chalcopyrite CuGaSe2, tungsten incorporated on the gallium sublattice, 1 in every 8 substituted / r²SCAN / total spin moment per cell 1 μB / maximum local spin moment 0.655 μB
La8Al2Ge(001) slab (space group C2/m, #12), thickness t = 20.1 Å / r²SCAN+SOC / calculated energy gap 0.00 eV
SrCuSeF (space group P4/nmm, #129), antimony incorporated on the selenium sublattice, 1 in every 8 substituted / DFT-LDA (remark: doubtful) / total spin moment per cell 0.270 μB / maximum local spin moment 0.034 μB
HfMn2P2 (space group I4/mmm) / r²SCAN / density of states N(E) averaged over approximately E_F ± 0.2 eV 0.646 states/eV per atom
MnAgZn(110) slab (space group P4/nmm, #129), thickness t = 3.9 Å / HSE / density of states N(E) averaged over approximately E_F ± 0.2 eV 0.469 states/eV per atom
Ga2Te3 (space group I41md, #109), arsenic incorporated on the tellurium sublattice (2-fold site), 1 in every 18 substituted / SOGGA / total spin moment per cell 0.961 μB / maximum local spin moment 0.320 μB
KRh2As2(100) slab (space group I4/mmm, #139), thickness t = 7.9 Å / r²SCAN / vacuum work function 4.16 eV
Pb2TeO5 (space group C2/m) / AM05 / conduction-band effective mass 0.59 m0
Rb2PdH4(100) slab (space group P42/mnm, #136), thickness t = 8.7 Å / BEEF-vdW / calculated energy gap 2.61 eV
Hf4ZnGaN2 (space group P-6m2, #187), neutral vacant gallium site, supercell of 32 atoms / r²SCAN / mean radial displacement of the defect's first coordination shell (positive outward) -0.019 angstrom / largest host-atom relaxation distance 0.068 angstrom
ordered Mg0.25Hg0.25Zn0.5S(11-20) slab (space group R3m, #160), thickness t = 7.8 Å / r²SCAN / electron affinity (EA) 3.78 eV
Zr2CoS4(010) slab (space group Cm, #8), thickness t = 5.4 Å / GGA-PBEsol / E_surf 1.15 J/m2
Sc3FeIn3Ge2 (space group P31m, #157), neutral scandium-on-germanium antisite, supercell of 27 atoms / r²SCAN+rVV10 / density of states N(E) averaged over approximately E_F ± 0.4 eV 0.596 states/eV per atom
CaLaRh4In2(11-20) slab (space group P-6m2, #187), thickness t = 9.1 Å / HSE / density of states N(E) averaged over approximately E_F ± 0.2 eV 0.555 states/eV per atom
Zn3STe2 (space group Imm2, #44) / HSE / mean atomic volume 25.7 A^3/atom
PdAu2Ag5 (space group Pbam), neutral Au-on-Pd antisite, 32-atom cell / r²SCAN+SOC / density of states N(E) averaged over approximately E_F ± 0.4 eV 0.283 states/eV per atom
BeCd4SSe4(11-20) slab (space group R3m, #160), thickness t = 8.2 Å / GGA-PBEsol / electron affinity (EA) 4.21 eV
Ba2MgAu (space group R3m) / PET-OMat-S (machine-learned potential) / isotropic shear modulus μ (Hill approximation) 5.74 GPa / E_Hill 14.74 GPa / elastic constant C11 24.73 GPa / elastic constant C12 11.53 GPa / elastic constant C13 5.54 GPa / elastic constant C33 14.10 GPa
La2PdZn4Ga3 (space group P-4m2, #115), neutral palladium-on-zinc antisite (site 3 of 3), supercell of 30 atoms / HSE / density of states N(E) averaged over approximately E_F ± 0.4 eV 0.356 states/eV per atom
Pd3Cu5 (space group Cmmm, #65), neutral vacant copper site (site 3 of 3), supercell of 32 atoms / HSE / density of states N(E) averaged over approximately E_F ± 0.4 eV 0.236 states/eV per atom
Ti3AlC (space group Cmcm), neutral Ti vacancy (15-fold site), 30-atom cell / r²SCAN / mean radial displacement of the defect's first coordination shell (positive outward) 0.043 angstrom / largest host-atom relaxation distance 0.104 angstrom
Au8Al (space group I4/mmm, #139) / HSE / density of states N(E) averaged over approximately E_F ± 0.4 eV 0.266 states/eV per atom
ordered W1.5Mo0.5C (space group P2/m, #10), neutral vacant carbon site (site 3 of 4), 36-atom simulation cell, with respect to the elemental phases / mBEEF (remark: doubtful: it includes the strain energy of another functional's geometry) / formation enthalpy 0.67 eV
HCoO2 (space group R-3m), (10-10) surface, 5.8 Å film / r²SCAN / vacuum work function 5.91 eV